{"compound": "Ga2Zr6Sc3Ge6Te", "space_group": "No. 62", "method": "r2SCAN+rVV10", "bulk modulus K [GPa]": 110}
{"compound": "Ca2Y2O5", "space_group": "P63mc", "method": "r2SCAN+rVV10", "bulk modulus K [GPa]": 120}
{"compound": "NiZnSb", "space_group": "Pnma", "method": "DFT (r2SCAN)", "bulk modulus K [GPa]": 100}
{"compound": "AlMnI3", "space_group": "No. 148", "method": "r2SCAN+U+rVV10", "bulk modulus K [GPa]": 19}